LAK run on InB3N4 (P-43m), at 3 GPa finished: cell volume per atom = 8 Å^3/atom
GGA-PBEsol run on ordered Mg0.5Hg0.5SiP2 (I-4) finished: bulk elastic modulus = 81 GPa